Calculated properties

HSEsol gives SrZn2N2 [P-3m1, trigonal] a magnetic moment of 0.00 μB/atom. HSE06 hybrid DFT predicts that Ba3Ti2O7 [Fmm2, orthorhombic] has a calculated min. direct gap of 4.06 eV.